Simulation summary

Compound, System, Method, Remark, Mean length of the Si atom's bonds to the host (in the top layer) [Å]
clean AlN (11-20), "reaction Si (adatom) + Al (top layer) → Si (top layer) + Al (adatom) (incorporation of an adatom), 1.07 nm² surface cell", r²SCAN+rVV10, includes a rearrangement of the surface, 1.98